When BaSrCuSi (No. 160) is calculated with r2SCAN, the mass per unit volume is 3.86 g/cm³, the ΔE vs. competing phases is 27 meV per atom, the cohesive energy E<sub>c</sub> is 3.43 eV atom⁻¹ and the density of states at the Fermi energy is 0.68 per eV per atom.
We ran r2SCAN on the (0001) facet of Lu<sub>5</sub>Pb<sub>3</sub> (No. 193) and found that its surface energy is 1.05 J/m^2.